First-principles data

AuSn(0001) on CaF<sub>2</sub>(111)
functional: r2SCAN+rVV10
shortest nearest-neighbor distance across the interface: 2.41 Å
interface dipole barrier: 0.638 eV

BiCuS<sub>2</sub>(001) on top of Ag<sub>2</sub>GeS<sub>3</sub>(010)
functional: r2SCAN+rVV10 with HSE06 band edges
ΔE<sub>v</sub> (film relative to the substrate): -0.267 eV
ΔE<sub>c</sub> (film relative to the substrate): -0.686 eV

ferroelectric orthorhombic HfO<sub>2</sub>(110) on top of CuGaS<sub>2</sub>(110)
functional: r2SCAN+rVV10 with HSE06 band edges
ΔE<sub>v</sub> (film relative to the substrate): -2.61 eV
ΔE<sub>c</sub> (film relative to the substrate): 1.25 eV

HfTaSe4 [P3m1]
functional: r2SCAN+rVV10
theoretical band-gap energy: 0.00 eV

Fm-3m TbAs(100) on R3m InGaZnO4(11-20)
functional: r2SCAN+rVV10
shortest nearest-neighbor distance across the interface: 2.09 Å
interface dipole barrier: -0.208 eV

thallium lutetium nitride TlLu<sub>4</sub>N<sub>3</sub> [P6<sub>3</sub>/mmc]
functional: r2SCAN
formation energy from the elements: -1.64 eV atom⁻¹

FePt(101)/AgAlSe<sub>2</sub>(101) interface
functional: r2SCAN+rVV10 with HSE06 band edges
remark: this method failed a lab check: a barrier's change between two metals on one substrate
Schottky barrier to the conduction band: 0.745 eV
Schottky barrier to the valence band: 1.57 eV

Ba<sub>3</sub>As<sub>14</sub>(011) on La<sub>2</sub>O<sub>2</sub>Se(0001)
functional: r2SCAN+rVV10
W<sub>sep</sub>: 0.284 J/m^2
shortest nearest-neighbor distance across the interface: 2.68 Å
interface dipole barrier: 0.299 eV

ThOS(001) on top of CuInSe<sub>2</sub>(110)
functional: r2SCAN+rVV10 with HSE06 band edges
ΔE<sub>v</sub> (film relative to the substrate): -1.33 eV
ΔE<sub>c</sub> (film relative to the substrate): -0.226 eV

Ag<sub>2</sub>BaGeS<sub>4</sub>(001) on top of SiC(100) [F-43m]
functional: r2SCAN+rVV10 with HSE06 band edges
ΔE<sub>v</sub> (film relative to the substrate): 0.957 eV
ΔE<sub>c</sub> (film relative to the substrate): 0.359 eV

TaO<sub>2</sub>(100) on rhombohedral Ga<sub>2</sub>O<sub>3</sub>(0001)
functional: r2SCAN+rVV10
shortest nearest-neighbor distance across the interface: 1.95 Å
interface dipole barrier: 0.880 eV

Ga4SnO8 [C2/m]
functional: HSE06
electron Fermi-surface complexity factor calculated with the HSE06 hybrid functional: 1
smallest principal electron effective mass (HSE06): 0.27 mₑ
maximum eigenvalue of the electron effective mass tensor at the HSE06 level: 0.32 mₑ
HSE06 minimum direct CB1–CB2 splitting near the CBM: 2.95 eV
assured N<sub>v</sub>*K* for electrons (HSE06): 1
assured electron density-of-states effective mass (HSE06): 0.29 mₑ